{"compound": "cubic Laves phase Pd2Sr", "method": "r²SCAN", "plasma frequency [eV]": 2.76, "rms Fermi velocity [×10⁵ m/s]": 4.39, "resistivity times mean free path [×10⁻¹⁶ Ω m²]": 31.8}
{"compound": "rhombohedral CrFe3W2", "space_group": "R-3m", "method": "r²SCAN", "plasma frequency [eV]": 2.39, "rms Fermi velocity [×10⁵ m/s]": 1.41, "resistivity times mean free path [×10⁻¹⁶ Ω m²]": 13.3, "lowest plasma frequency [eV]": 2.23, "highest plasma frequency [eV]": 2.46, "resistivity times mean free path along best axis [×10⁻¹⁶ Ω m²]": 12.7}
{"compound": "NaAuSnTe2", "space_group": "P2/c", "method": "r2SCAN+rVV10", "plasma frequency [eV]": 1.35, "rms Fermi velocity [×10⁵ m/s]": 4.71, "resistivity times mean free path [×10⁻¹⁶ Ω m²]": 142, "lowest plasma frequency [eV]": 0.65, "highest plasma frequency [eV]": 2.12, "resistivity times mean free path along best axis [×10⁻¹⁶ Ω m²]": 62.0}
{"compound": "monoclinic Ag4Au3In", "space_group": "C2/m", "method": "r²SCAN", "plasma frequency [eV]": 7.52, "rms Fermi velocity [×10⁵ m/s]": 12.0, "resistivity times mean free path [×10⁻¹⁶ Ω m²]": 10.8, "lowest plasma frequency [eV]": 7.03, "highest plasma frequency [eV]": 7.79, "resistivity times mean free path along best axis [×10⁻¹⁶ Ω m²]": 9.74}
{"compound": "ScTaNi2Pt4", "space_group": "Pmm2", "method": "r²SCAN", "plasma frequency [eV]": 3.09, "rms Fermi velocity [×10⁵ m/s]": 3.16, "resistivity times mean free path [×10⁻¹⁶ Ω m²]": 18.1, "lowest plasma frequency [eV]": 2.63, "highest plasma frequency [eV]": 3.46, "resistivity times mean free path along best axis [×10⁻¹⁶ Ω m²]": 13.8}
{"compound": "tetragonal Hf2MoSn", "space_group": "P4/mmm", "method": "r²SCAN", "plasma frequency [eV]": 3.77, "rms Fermi velocity [×10⁵ m/s]": 5.28, "resistivity times mean free path [×10⁻¹⁶ Ω m²]": 19.8, "lowest plasma frequency [eV]": 3.57, "highest plasma frequency [eV]": 4.15, "resistivity times mean free path along best axis [×10⁻¹⁶ Ω m²]": 16.6}
{"compound": "TaAu4", "space_group": "I4/mmm", "method": "r²SCAN", "plasma frequency [eV]": 6.50, "rms Fermi velocity [×10⁵ m/s]": 8.45, "resistivity times mean free path [×10⁻¹⁶ Ω m²]": 10.1, "lowest plasma frequency [eV]": 5.50, "highest plasma frequency [eV]": 6.94, "resistivity times mean free path along best axis [×10⁻¹⁶ Ω m²]": 8.99}
{"compound": "La2ScRh4P3", "space_group": "P-4m2", "method": "r²SCAN", "plasma frequency [eV]": 2.09, "rms Fermi velocity [×10⁵ m/s]": 2.18, "resistivity times mean free path [×10⁻¹⁶ Ω m²]": 27.1, "lowest plasma frequency [eV]": 1.53, "highest plasma frequency [eV]": 2.32, "resistivity times mean free path along best axis [×10⁻¹⁶ Ω m²]": 22.3}
{"compound": "orthorhombic Ag10CaGa2", "space_group": "Fmmm", "method": "r²SCAN", "plasma frequency [eV]": 5.45, "rms Fermi velocity [×10⁵ m/s]": 8.63, "resistivity times mean free path [×10⁻¹⁶ Ω m²]": 15.0, "lowest plasma frequency [eV]": 5.13, "highest plasma frequency [eV]": 5.65, "resistivity times mean free path along best axis [×10⁻¹⁶ Ω m²]": 13.8}
{"compound": "orthorhombic Ag3Ga2La", "space_group": "Cmmm", "method": "r²SCAN", "plasma frequency [eV]": 5.22, "rms Fermi velocity [×10⁵ m/s]": 7.31, "resistivity times mean free path [×10⁻¹⁶ Ω m²]": 13.9, "lowest plasma frequency [eV]": 4.63, "highest plasma frequency [eV]": 5.79, "resistivity times mean free path along best axis [×10⁻¹⁶ Ω m²]": 11.4}
{"compound": "orthorhombic Rh2Sc6Zn", "space_group": "Immm", "method": "r²SCAN", "plasma frequency [eV]": 1.52, "rms Fermi velocity [×10⁵ m/s]": 1.32, "resistivity times mean free path [×10⁻¹⁶ Ω m²]": 31.0, "lowest plasma frequency [eV]": 1.26, "highest plasma frequency [eV]": 1.80, "resistivity times mean free path along best axis [×10⁻¹⁶ Ω m²]": 23.4}
{"compound": "TmH2", "space_group": "Fm-3m", "method": "r²SCAN", "plasma frequency [eV]": 5.11, "rms Fermi velocity [×10⁵ m/s]": 7.51, "resistivity times mean free path [×10⁻¹⁶ Ω m²]": 14.3}
{"compound": "tetragonal GeLaMg", "space_group": "P4/nmm", "method": "r²SCAN", "plasma frequency [eV]": 2.04, "rms Fermi velocity [×10⁵ m/s]": 3.64, "resistivity times mean free path [×10⁻¹⁶ Ω m²]": 46.3, "lowest plasma frequency [eV]": 1.96, "highest plasma frequency [eV]": 2.07, "resistivity times mean free path along best axis [×10⁻¹⁶ Ω m²]": 43.8}
{"compound": "monoclinic CsInPuSe3", "space_group": "P21/m", "method": "r2SCAN+rVV10", "plasma frequency [eV]": 1.11, "rms Fermi velocity [×10⁵ m/s]": 1.95, "resistivity times mean free path [×10⁻¹⁶ Ω m²]": 125, "lowest plasma frequency [eV]": 0.13, "highest plasma frequency [eV]": 1.88, "resistivity times mean free path along best axis [×10⁻¹⁶ Ω m²]": 45.8}
{"compound": "monoclinic La7NiRh4", "space_group": "Cm", "method": "r²SCAN", "plasma frequency [eV]": 2.48, "rms Fermi velocity [×10⁵ m/s]": 3.15, "resistivity times mean free path [×10⁻¹⁶ Ω m²]": 27.2, "lowest plasma frequency [eV]": 2.32, "highest plasma frequency [eV]": 2.70, "resistivity times mean free path along best axis [×10⁻¹⁶ Ω m²]": 23.2}
{"compound": "tetragonal In3Pt4SiY2", "space_group": "P-4m2", "method": "r²SCAN", "plasma frequency [eV]": 3.93, "rms Fermi velocity [×10⁵ m/s]": 6.06, "resistivity times mean free path [×10⁻¹⁶ Ω m²]": 19.9, "lowest plasma frequency [eV]": 2.22, "highest plasma frequency [eV]": 4.55, "resistivity times mean free path along best axis [×10⁻¹⁶ Ω m²]": 14.8}